Simulation summary

With diffusion Monte Carlo on cohesion (with LDA's fixed nodes, against r²SCAN+rVV10), we obtain for LiB6C (space group Amm2) a cohesive energy correction ΔE$_{coh}$ from diffusion quantum Monte Carlo of -0.23 eV per atom.

With diffusion Monte Carlo on cohesion (with LDA's fixed nodes, against r²SCAN), we obtain for low-pressure Mg$_{3}$BN$_{3}$ a cohesive energy correction ΔE$_{coh}$ from diffusion quantum Monte Carlo of -0.06 eV per atom.

With diffusion Monte Carlo on cohesion (with LDA's fixed nodes, against r²SCAN+rVV10), we obtain for BaSeF (space group Cmce) a cohesive energy correction ΔE$_{coh}$ from diffusion quantum Monte Carlo of -0.14 eV per atom.

With diffusion Monte Carlo on cohesion (with LDA's fixed nodes, against r²SCAN+rVV10), we obtain for matlockite-type CaHBr a cohesive energy correction ΔE$_{coh}$ from diffusion quantum Monte Carlo of -0.11 eV per atom.

Calculations on monoclinic SbAsTe$_{3}$ (space group C2/m) with diffusion Monte Carlo on cohesion (with LDA's fixed nodes, against r²SCAN+rVV10) yield a cohesive energy correction ΔE$_{coh}$ from diffusion quantum Monte Carlo of -0.15 eV per atom.

Calculations on Ba2P2O7 (space group Pnma) with diffusion Monte Carlo on cohesion (with LDA's fixed nodes, against r²SCAN) yield a cohesive energy correction ΔE$_{coh}$ from diffusion quantum Monte Carlo of -0.10 eV per atom.

With diffusion Monte Carlo on cohesion (with LDA's fixed nodes, against r²SCAN), we obtain for orthorhombic Ca$_{3}$AlAs$_{3}$ (space group Pnma) a cohesive energy correction ΔE$_{coh}$ from diffusion quantum Monte Carlo of -0.20 eV per atom.

Calculations on monoclinic Be$_{2}$Si$_{2}$AsP$_{3}$ (space group C2) with diffusion Monte Carlo on cohesion (with LDA's fixed nodes, against r²SCAN) yield a cohesive energy correction ΔE$_{coh}$ from diffusion quantum Monte Carlo of -0.11 eV per atom.

With diffusion Monte Carlo on cohesion (with LDA's fixed nodes, against r²SCAN), we obtain for BeAl2SiN4 (space group I-42m) a cohesive energy correction ΔE$_{coh}$ from diffusion quantum Monte Carlo of -0.01 eV per atom.

With diffusion Monte Carlo on cohesion (with LDA's fixed nodes, against r²SCAN), we obtain for orthorhombic Al$_{5}$O$_{6}$(BO$_{3}$) (space group Cmc2$_{1}$) a cohesive energy correction ΔE$_{coh}$ from diffusion quantum Monte Carlo of -0.01 eV per atom.

With diffusion Monte Carlo on cohesion (with LDA's fixed nodes, against r²SCAN+rVV10), we obtain for CNS2F5 (space group P-1) a cohesive energy correction ΔE$_{coh}$ from diffusion quantum Monte Carlo of -0.20 eV per atom.

Calculations on cubic Ca$_{3}$PCl$_{3}$ (space group Pm$\bar{3}$m) with diffusion Monte Carlo on cohesion (with LDA's fixed nodes, against r²SCAN) yield a cohesive energy correction ΔE$_{coh}$ from diffusion quantum Monte Carlo of -0.15 eV per atom.

With diffusion Monte Carlo on cohesion (with LDA's fixed nodes, against r²SCAN), we obtain for rhombohedral CaCN$_{2}$ (space group R$\bar{3}$m) a cohesive energy correction ΔE$_{coh}$ from diffusion quantum Monte Carlo of -0.07 eV per atom.

Calculations on hexagonal Zr$_{2}$N$_{2}$S (space group P6$_{3}$/mmc) with diffusion Monte Carlo on cohesion (with LDA's fixed nodes, against r²SCAN+rVV10) yield a cohesive energy correction ΔE$_{coh}$ from diffusion quantum Monte Carlo of -0.04 eV per atom.

With diffusion Monte Carlo on cohesion (with LDA's fixed nodes, against r²SCAN), we obtain for thortveitite (Sc$_{2}$Si$_{2}$O$_{7}$) (space group C2/m) a cohesive energy correction ΔE$_{coh}$ from diffusion quantum Monte Carlo of 0.03 eV per atom.

Calculations on tetragonal Mg$_{4}$Te$_{3}$Se (space group P$\bar{4}$m2) with diffusion Monte Carlo on cohesion (with LDA's fixed nodes, against r²SCAN+rVV10) yield a cohesive energy correction ΔE$_{coh}$ from diffusion quantum Monte Carlo of -0.11 eV per atom.

Calculations on orthorhombic LiMgPO$_{4}$ (space group Pnma) with diffusion Monte Carlo on cohesion (with LDA's fixed nodes, against r²SCAN) yield a cohesive energy correction ΔE$_{coh}$ from diffusion quantum Monte Carlo of -0.07 eV per atom.